Computed values

## wolframite-type O4ScTa (P2/c, no. 13), (110) facet, 7.3 Å film
HSE03 results
ionisation energy: 7.58 eV

## InGaSTe (R3m), sheet, 3 layers
DFT (LDA) results
direction-averaged hole mass m_h (harmonic mean): 2.009 m0